DFT results

When La3Co2C3 in Pm is calculated with r2SCAN, the formation energy is -0.1 eV per atom. When Nb3O6Ti in R-3 is calculated with r²SCAN+U+rVV10, the formation energy is -2.8 eV per atom. When LuNi4Sn2 in I4/mcm is calculated with r2SCAN, the density is 9.76 g/cm³, the energy above competing phases is 27 meV/atom, the cohesive energy is 4.56 eV/atom and the states at Fermi level is 0.54 per eV per atom. When B2Y5 in P-6m2 is calculated with r2SCAN, the volume is 24 Å³ per atom. When In2SiTe5 in P21 is calculated with r²SCAN+rVV10, the volume is 34 Å³ per atom. We ran r2SCAN on double perovskite Ba2MgMoO6 and found that its density is 6.15 g/cm³, its energy above competing phases is -38 meV/atom and its cohesive energy is 5.73 eV/atom. We ran r2SCAN on GeTi6 in P63/m and found that its magnetic moment is 0.0 μB per atom. We ran r2SCAN on Ca5La3Ni2Ti4N12 in Amm2 and found that its density is 4.74 g/cm³, its energy above competing phases is 29 meV/atom, its cohesive energy is 5.57 eV/atom and its states at Fermi level is 0.15 per eV per atom. When the (010) surface of CaSiO3 (monocalcium silicate) in C2/c is calculated with r2SCAN (remark: perhaps lowered by a distortion), the surface energy is 0.9 J/m². When AlNb2Ti in F-43m is calculated with r2SCAN, the formation energy is -0.2 eV per atom. We ran PBEsol+DMFT at 600 K on O15Sr4Tc5 in P4/m (double counting: following, bands: pbesol, kelvin: 600) and found that its magnetic ions' share of the states at the poorer edge of the gap by DMFT, taken as 0 if there is no gap or a wide band sets it is 0.00 %. When NaMn6N9 in P-62m (double counting: following, bands: pbesol, kelvin: 600) is calculated with PBEsol+DMFT at 600 K, paramagnetic, the paramagnet's gap by DMFT is 0.0 eV, the mass enhancement by DMFT is 1.60, the electronic heat capacity coefficient γ by DMFT, per formula unit is 39.3 mJ/(mol K²), the paramagnet's largest lasting local moment along one axis by DMFT is 0.60 μB and the largest instantaneous local moment along one axis by DMFT is 2.02 μB.